Task: estimate the r2SCAN on r2SCAN+rVV10 geometries result for a surface N atom (bonded to 2 Si, and to Si of the adsorbate; level with the adsorbate-free surface's top heavy atom) beside reacted SiH2Cl2 (split into ClH2Si (on N) and Cl (on Si)) on beta-Si₃N₄ (101̄0) (clean surface) (coverage 0.76 per nm²) (remark: other products may be lower).
Answer: N Bader charge (ground state) -2.30 e and final-state Bader charge of N, including the core-hole charge -1.73 e